Q: What does rev-vdW-DF2//r2SCAN+rVV10 give for the reaction [C11H19O2]* + Ru(tmm)(CO)3 → [C11H19O2]Ru(tmm)(CO)2* + CO (Ru(tmm)(CO)3 = tricarbonyl(trimethylenemethane)ruthenium) at a full inhibitor layer of 2,2,6,6-tetramethyl-3,5-heptanedione (enol) (bound by Hthd + OH* → C11H19O2* + H2O; 1.4 per nm²) on a-SiO<sub>2</sub> (4.1 OH/nm²) (1.45 nm² cell) (remark: not checked against measurements; one patch of a glass that a learned potential made; the reference layer relaxed to a lower form; the slab has a lower form)?
A: The reaction energy to the adsorbed products, relative to the separated reactants is 1.48 eV and the reaction energy from the separated reactants to the separated products is 1.49 eV.

Q: What does PBEsol on r2SCAN+rVV10 geometries give for a freestanding ZrO<sub>2</sub> thin film with (111) surfaces and 5 cation layers derived from the cubic P-43m structure (at +1.5% biaxial strain, bare, held to its symmetry) (remark: not checked against measurements; keeps its phase only while its symmetry is held)?
A: The surface energy σ (mean of both faces, relative to the equally strained crystal) is 1.24 J/m2, the ΔE vs. unstrained bulk m-phase (P21/c) is 477.4 meV per cation and the absolute difference in E<sub>vac</sub> between the top and bottom surfaces is 0.08 eV.

Q: What does ωB97M-V//ωB97X-D3(BJ) give for Cl⁻ production by DEA to gas-phase MoOCl with MoO as the neutral fragment (remark: not checked against measurements)?
A: The thermodynamic threshold (T = 0 K) is 1.15 eV.

Task: estimate the PBEsol on r2SCAN geometries result for an Mo atom inserted into amorphous Zn<sub>2</sub>SiO<sub>4</sub> (charge +1, Fermi level at mid-gap, mean over cells' lowest sites) (remark: not checked against measurements; a learned potential made the glass; an electronic state is unsure).
Answer: solution energy relative to bulk Mo 1.37 eV and solution energy referenced to the isolated Mo atom -5.75 eV

Q: What does PBE0-D3(BJ) on r2SCAN+rVV10 geometries give for the reaction Si-N + NH3 → Si-NH2 + H-N of one molecule with one Si-N bond in amorphous hydrogenated silicon-rich nitride (SiN:H) with 13 atomic percent hydrogen (simulation cell Si<sub>52</sub>N<sub>56</sub>H<sub>16</sub>) (at one 1.75 Å bond picked as typical, with the attacked Si bonded to 4 N, and the leaving N to 3 Si at angles of 118° and 127° to the bond) (remark: barely checked against measurements; the glass is a bond-switching model; probably about 0.2 eV too low, to judge by coupled cluster on molecules; the attacked bond doesn't fully break; a higher saddle may lie on the way)?
A: The transition state energy E<sub>TS</sub> (referenced to the free gas and pristine glass) is 2.49 eV and the E<sub>TS</sub> − E(lowest state of the molecule beside the bond) is 3.11 eV.

Q: What does ωB97M-V//ωB97X-D3(BJ) give for the gas-phase dissociative ionization e⁻ + Mg(NEt2)(OH) → Mg(OH)⁺ + NEt2 + 2 e⁻ (remark: not checked against measurements)?
A: The thermodynamic threshold (T = 0 K) is 10.37 eV.

Q: What does binary-encounter-Bethe (BEB) theory on Hartree-Fock orbitals with an ωB97M-V threshold give for gaseous SiMe2(NH2)2 (name: diaminodimethylsilane) (remark: not checked against measurements)?
A: The Maxwellian EII rate coefficient at kT_e = 2 eV is 3.2e-16 m³/s, the Maxwellian EII rate coefficient at kT_e = 3 eV is 2.6e-15 m³/s, the Maxwellian EII rate coefficient at kT_e = 5 eV is 1.7e-14 m³/s and the Maxwellian EII rate coefficient at kT_e = 10 eV is 9.3e-14 m³/s.

Task: estimate the DFT-r2SCAN result for a Si-site vacancy next to a C-for-Si substitution in zinc-blende Si<sub>0.5</sub>Ge<sub>0.5</sub> (an ordered alloy, net spin 0 μB at charge 0 and 1 μB at charge -1) (remark: the same atoms are lower as another defect; the spin is unsure; the carrier changes its orbital on the way; from an extrapolated curve; such barriers missed their lab check, and real ones can be far lower).
Answer: classical thermal barrier for electron capture from the 1D configuration-coordinate model, starting charge state 0 1.04 eV

Task: estimate the transition-state theory on RPBE-D3(0) on r2SCAN+rVV10 geometries result for one He atom on free-standing pristine monolayer InSe (remark: not checked against measurements; rough, by a factor of ten or more; no tunnelling).
Answer: log10 of the crossing frequency in s⁻¹ through a single pore from the gas at 1 bar, 25 °C -18.3 and log10 of the crossing frequency in s⁻¹ through a single pore from the gas at 1 bar, 400 °C -4.3

Task: estimate the HSE06 at r2SCAN's lattice result for interstitial H next to interstitial H in cuprite cuprous oxide (charge 0, C1 symmetry, local vibrational mode: the highest of 6 found about its light atoms, mainly a stretch of O-H) (remark: the structure may be metastable in r2SCAN; the defect has a further local mode, which wasn't calculated).
Answer: mode frequency (harmonic) 3579 1/cm

Q: What does LDA on r2SCAN geometries give for the coherent twin boundary with (111) as the twin plane in gallium antimonide (space group F-43m, no. 216) (a rotation twin, under 3% tensile strain along the plane's normal, counting the work against that constant stress)?
A: The −eΔφ across the fault, going toward the cation face (φ = electrostatic potential) is -0.013 eV.

Task: estimate the r2SCAN+rVV10 result for the reaction PH3(g) → PH2* + H* (dissociative adsorption; PH2 goes to the Si atom and H to the P atom) at the two atoms of one dimer (bare Si and bare P) on unpassivated, adsorbate-free Si(001) surface, 2×1 (2.36 nm² cell) (remark: this method missed its lab check on barriers; a lower path may exist).
Answer: E<sub>TS</sub> − E(separated reactants) -0.12 eV and reverse reaction barrier 1.37 eV

Task: estimate the DFT-HSE06 result for H on Se's site in free-standing monolayer InSe (remark: a lower bound, as the guest's own compounds aren't counted; not checked against measurements).
Answer: formation energy in charge state 0, In-rich conditions, with H in equilibrium with H<sub>2</sub> gas 1.74 eV and formation energy in charge state 0, Se-rich conditions, with H in equilibrium with H<sub>2</sub> gas 3.03 eV

Task: estimate the DFT-HSE06 result for a near-interface oxygen vacancy with H and F added to it in the a-SiO<sub>2</sub>/a-InGaZnO<sub>4</sub> stack (model 2) (0.5 Å into the amorphous InGaZnO4 from interface 1) (remark: one site in one model; includes a wider rearrangement of the stack; a lower structure may be missing; not checked against measurements).
Answer: binding energy (positive if bound) relative to a free H atom and a free F atom (charge +2 before and after) 8.43 eV, binding energy (positive if bound) relative to a free H atom and a free F atom (Fermi level at the VBM of amorphous InGaZnO4) 8.43 eV, binding energy (positive if bound) relative to a free H atom and a free F atom (Fermi level at mid-gap of amorphous InGaZnO4) 8.43 eV and binding energy (positive if bound) relative to a free H atom and a free F atom (Fermi level at the CBM of amorphous InGaZnO4) 8.43 eV

Task: estimate the a collision-limit estimate on ωB97M(2)//PBE0-D3(BJ) result for the gas-phase reaction AlCl2(NHiPr) → AlCl2 + NHiPr (remark: not checked against measurements).
Answer: log10 of the upper-bound first-order rate constant (s⁻¹) in the high-pressure limit at 200 °C -26.9, log10 of the upper-bound first-order rate constant (s⁻¹) in the high-pressure limit at 300 °C -18.7 and log10 of the upper-bound first-order rate constant (s⁻¹) in the high-pressure limit at 400 °C -12.9

Q: What does HSE06+rVV10 on r2SCAN+rVV10 geometries give for a single Na adatom on suspended graphene with a tetravacancy made by removing one C atom and its three neighbours, each of its 6 edge atoms terminated by one H (remark: the same calculation in r2SCAN+rVV10 missed its lab check)?
A: The adsorption energy at the most stable site, relative to the isolated atom (positive = bound) is 1.35 eV, the transition-state energy for penetration relative to the free atom is -0.63 eV, the energy at the global minimum site vs. adatom on the pristine sheet is -0.56 eV and the transition-state energy of through-layer migration, adatom on the pristine layer as reference is 0.17 eV.

Q: What does scalar-relativistic CCSD(T) give for an isolated pair of neutral S and Ir atoms (lowest electronic state found, relative to the separate atoms) (remark: not checked against measurements; lacks spin-orbit coupling, which matters here)?
A: The pair potential V(r) at r = 1 Å is 125.2 eV, the pair potential V(r) at r = 1.1 Å is 76.23 eV, the pair potential V(r) at r = 1.2 Å is 45.40 eV, the pair potential V(r) at r = 1.3 Å is 26.08 eV, the pair potential V(r) at r = 1.4 Å is 13.87 eV and the pair potential V(r) at r = 1.5 Å is 6.164 eV.

Q: What does r2SCAN-D4/SMD//B3LYP-D4 with no outer waters and a literature proton hydration energy give for the aqueous-phase conversion of [Cu(C<sub>3</sub>H<sub>4</sub>N<sub>2</sub>)(H<sub>2</sub>O)<sub>2</sub>]⁺ to [Cu(C<sub>3</sub>H<sub>4</sub>N<sub>2</sub>)(OH)] with release of H<sub>2</sub>O and H⁺ (ligand, in any protonation state: imidazole) (remark: the same calculation in ωB97M-V/SMD missed its lab check; the method's mean absolute error on like measurements is 4.0 log units)?
A: The pK_a at 25 °C is 6.1.

Q: What does DFT-r2SCAN give for N interstitial migration in titanium aluminide (space group P4/mmm, no. 123) (at the highest saddle for diffusion in three dimensions, N next to 2 Al and 2 Ti) (remark: run without spin, though r2SCAN would give the crystal moments)?
A: The N Bader charge is -2.05 e and the N Bader volume is 13.2 Å³.

Task: estimate the DFT-r2SCAN result for an O atom (bonded to 2 In and 2 Zn; 3.19 Å from the defect) at an O vacancy holding one H (charge +1; as H on metal; the missing O was bonded to 2 In and 2 Zn; nearest metals In at 2.1 Å, In at 2.3 Å, Zn at 2.5 Å, Zn at 3.1 Å and In at 3.7 Å) in amorphous In-Ga-Zn-O (In:Ga:Zn = 2:1:2) (remark: such values missed their lab check; a learned potential made the glass).
Answer: ¹⁷O quadrupolar coupling constant C_Q 2.22 MHz and electric-field-gradient (EFG) asymmetry η 0.63

Task: estimate the r2SCAN+rVV10 result for nickel adatom on a single layer of GaS in vacuum, with no substrate (remark: the same atoms are lower as another defect; an unsure charge correction; such values missed their lab check).
Answer: (-1/-2) CTL above the VBM 3.25 eV, (-1/-2) CTL below the CBM -0.44 eV and defect level ε(-1/-2) with respect to the vacuum level -3.24 eV

Task: estimate the r2SCAN+rVV10 result for a polar o-phase (Pca21) HfO<sub>2</sub> (001) film with 4 layers of metal ions and vacuum on both sides (polar axis c, with 1 × (F⁻ added on the positive face and O replaced by F on the negative face) per 26 Å² cell) (remark: not checked against measurements).
Answer: mean QTAIM charge of the cations in cation plane 1 from the surface at the positive end of the polarization 2.63 e, mean QTAIM charge of the cations in cation plane 2 from the surface at the positive end of the polarization 2.66 e, mean QTAIM charge of the cations in cation plane 3 from the surface at the positive end of the polarization 2.66 e and mean QTAIM charge of the cations in cation plane 4 from the surface at the positive end of the polarization 2.64 e

Q: What does CCSD(T)//ωB97X-D3(BJ) give for the gas-phase dissociative ionization e⁻ + GeCl2I → GeCl2⁺ + I + 2 e⁻ (remark: not checked against measurements)?
A: The thermodynamic threshold (T = 0 K) is 10.87 eV.

Q: What does ωB97M-V/C-PCM//B3LYP-D4 give for the aqueous cleavage of the Zn-O bond of Zn(OH)(H2O)2-OGa(OH)2(H2O) (a cluster model of an oxide of In, Ga, Zn or Sn, such as IGZO or ITO) by H2O2 (keeping its O-O bond) (3 further explicit waters, etchant at 1 mol/L, an alternative to the lowest path found, a path on which the metal first binds the new group) (remark: this method missed its lab check; the metal has fewer neighbors than in many solids, so may react far more easily than its film; the metal may hold too few waters; ωB97M-V's barriers on metals are below measured ones; forms with a further bridge, which can be much lower, were left out)?
A: The activation free energy at 25 °C (largest rise from the reactants or any earlier minimum) is 25.4 kJ/mol.